According to DFT (r2SCAN), an extra Ca atom in amorphous La2Si2O7 (charge 0, mean over cells' lowest sites) (remark: this method missed its lab check; a learned potential made the glass) has a distance between Ca and the closest atom of 2.25 Å.